DFT results

Task: estimate the DFT (r2SCAN) result for Sc4YZn5 in P4/mmm.
Answer: Im ε_inter at ħω = 3 eV 13 and Im ε_inter at ħω = 5 eV 6.6

Task: estimate the DFT (r2SCAN) result for CaSc2Se4Y in P2/m.
Answer: Im ε_inter at ħω = 3 eV 0.78 and Im ε_inter at ħω = 5 eV 7.2